First-principles data

tungsten (110) surface, bare before adsorption, with 3.5 × 10¹⁴ H atoms/cm² adsorbed, 0.85 nm^2 surface supercell; r2SCAN+rVV10 (remark: from a provisional projection); mean ICOHP per H-W bond, added H with 3 W neighbors: -1.68 eV; ICOBI bond index of the H–W bonds, averaged over added H with W coordination number 3: 0.22